Computed values

Formula, Symmetry, Theory, Remark, Result
Zr2Ti2Hg, Cmmm, PET-OMat-S (machine-learned potential), -, shear modulus (Hill average) 34.74 GPa; Young's modulus (Hill average) 92.33 GPa; Poisson's ratio (Hill average) 0.329; longitudinal speed of sound in a polycrystal 4.180 km/s; transverse speed of sound in a polycrystal 2.111 km/s; elastic Debye temperature 257.9 K
trigonal La2GeBr2, "P-3m1, trigonal", rev-vdW-DF2, -, shear modulus (Hill average) 15.17 GPa; Young's modulus (Hill average) 38.08 GPa; elastic constant C11 65.41 GPa; elastic constant C12 21.82 GPa; elastic constant C13 15.33 GPa
orthorhombic SbNO, "I212121, orthorhombic", LDA, -, shear modulus (Hill average) 8.62 GPa; Young's modulus (Hill average) 22.85 GPa; Poisson's ratio (Hill average) 0.326; longitudinal speed of sound in a polycrystal 2.769 km/s; transverse speed of sound in a polycrystal 1.407 km/s; elastic Debye temperature 175.0 K
MnBi2O6, P-31m, PET-OMat-S (machine-learned potential), not the ground state, shear modulus (Hill average) 42.02 GPa; Young's modulus (Hill average) 109.0 GPa; elastic constant C11 191.8 GPa; elastic constant C12 99.07 GPa; elastic constant C13 49.81 GPa; elastic constant C33 97.63 GPa
hexagonal In2SnC, "P63/mmc, hexagonal", PET-OMAD-S (machine-learned potential), -, shear modulus (Hill average) 28.99 GPa; Young's modulus (Hill average) 76.26 GPa; elastic constant C11 130.6 GPa; elastic constant C12 47.50 GPa; elastic constant C13 39.02 GPa; elastic constant C33 110.1 GPa
tetragonal ScPdAs2, "P4/nmm, tetragonal", PET-OMat-S (machine-learned potential), -, shear modulus (Hill average) 33.53 GPa; Young's modulus (Hill average) 89.84 GPa; elastic constant C11 131.2 GPa; elastic constant C12 80.44 GPa; elastic constant C13 74.26 GPa; elastic constant C33 121.8 GPa
Co4Pt3, Imm2, PET-OMat-S (machine-learned potential), -, shear modulus (Hill average) 86.98 GPa; Young's modulus (Hill average) 225.6 GPa; Poisson's ratio (Hill average) 0.297; longitudinal speed of sound in a polycrystal 4.503 km/s; transverse speed of sound in a polycrystal 2.421 km/s; elastic Debye temperature 341.2 K
In3BAs4, Cm, SevenNet-l3i5+D3(BJ) (machine-learned potential), -, shear modulus (Hill average) 16.61 GPa; Young's modulus (Hill average) 43.76 GPa; Poisson's ratio (Hill average) 0.318; Vickers hardness (empirical estimate) 2.508 GPa; longitudinal speed of sound in a polycrystal 3.309 km/s; transverse speed of sound in a polycrystal 1.711 km/s